Q: What does rev-vdW-DF2 give for solid Sc(C5HMe4)3 (C5HMe4 has SMILES Cc1c(C)c(C)[cH-]c1C) (molecular crystal, space group R-3, 2 formula units per primitive cell, hypothetical packing copied from the Lu analogue)?
A: The mean bond length ⟨d(Sc–C)⟩ is 2.634 angstrom, the shortest intermolecular d(C···H) is 2.66 angstrom, the minimum intermolecular H–H distance is 2.13 angstrom and the minimum intermolecular C–C distance is 3.48 angstrom.